Crystal & System & Functional & Remark & sum of the infrared intensities of their stretching vibrations before the step, for light polarized along the surface normal [km/mol] \\
\hline
otherwise H-saturated Si(110) surface & those unreacted Si-H bonds that were held in place (8 per cell) around the step SiH2Cl* → SiH* + HCl(g) (at two bonded surface atoms (Si-SiH2Cl and Si-H)), 1.3 nm² cell & finite-field PBEsol & not checked against measurements; each bond is taken as a local mode & 43 \\